Q: What does ωB97X-D3(BJ) give for gaseous Co(CF3)(CO)3⁻ (doublet, anion of: tricarbonyl(trifluoromethyl)cobalt)?
A: The charge on the Co atom from Hirshfeld population analysis (HPA) is -0.10 e, the Hirshfeld charge q(CF₃) is -0.47 e, the Hirshfeld q_min(CO ligand) is -0.15 e, the highest sum of the C and O Hirshfeld charges within one carbonyl ligand is -0.13 e, the Hirshfeld spin population on the Co atom is 0.88 and the spin population on CF₃ (Hirshfeld) is 0.04.